First-principles data

N DB with two Si back bonds and one Ga back bond near the Si3N4/Al0.25Ga0.75N interfaces on the polar faces, Al0.25Ga0.75N(0001) metal face/a-Si3N4 interface 1, 1.3 Å into the Si3N4 / HISS (remark: one site in one model; shallow levels aren't counted; the carrier is trapped on other atoms nearby) / stable charge state at the VBM of Al0.25Ga0.75N 1 e / equilibrium charge state with EF at the conduction band edge of Al0.25Ga0.75N -1 e